{"compound": "Fe2O2(TeO3)", "space_group": "P2_1/c, No. 14", "method": "r²SCAN+U", "Fe root mean square displacement (1D RMSD) at 0 K [Å]": 0.039, "Te root mean square displacement (1D RMSD) at 0 K [Å]": 0.033, "O root mean square displacement (1D RMSD) at 0 K [Å]": 0.056}